Computed values

Q: What does HSE06+D3 give for HfZrTiS4Se2 (Cm)?
A: The ΔE<sub>mix</sub> vs. Cm Hf<sub>2</sub>TiS<sub>4</sub>Se<sub>2</sub> and Cm Zr<sub>2</sub>TiS<sub>4</sub>Se<sub>2</sub> is -0.652 meV/atom.